YRuB4 in Pbam / r²SCAN / C11: 504 GPa / C12: 99.3 GPa / C13: 109 GPa / C22: 500 GPa / C23: 111 GPa / C33: 437 GPa
GeSc8Se3Te4 in R-3m / r²SCAN / C11: 132 GPa / C12: 40.3 GPa / C13: 51.7 GPa / C33: 125 GPa / C44: 58.4 GPa / C14: -18.7 GPa